First-principles data

| compound | space group | functional | calculated E$_{g}$^dir [eV] |
|---|---|---|---|
| CaThP2 | R-3m | HSE06 | 1.28 |
| orthorhombic SnCdBaAs$_{2}$ | Cmc2$_{1}$ | HSE06 | 1.26 |